According to DFT (r2SCAN), Cd1 Hg1 Mg2 Te5 Zn1 (Cm) has a volume per atom of 33 Å3/atom. At the DFT (LDA) level, Ba2MgS3 (P-3m1) shows a volume per atom of 26 Å3/atom. At the DFT (PBEsol) level, As1 Ti1 Zr1 (I4/mmm) (at 10 GPa) shows a volume per atom of 16 Å3/atom. According to DFT (r2SCAN), C1 Ge3 Hf3 Sn1 (P3m1) has a volume per atom of 25 Å3/atom. At the optB88-vdW level, Pt1 S6 Sn1 Ti1 (P3m1) shows a volume per atom of 21 Å3/atom. At the r2SCAN-L level, Os1 Pd1 Sb1 (F-43m) shows a volume per atom of 19 Å3/atom. At the PET-OMat-S+D3(BJ) (machine-learned potential) level, Al1 Au1 S2 (P2/c) (uniaxial strain ε = +1.5% along [001]) shows a volume per atom of 19 Å3/atom. According to PET-OMAD-S+D3(BJ) (machine-learned potential), Al2 As3 Ga2 Sb1 (C2) ((001) in-plane biaxial strain of -2%) has a volume per atom of 23 Å3/atom.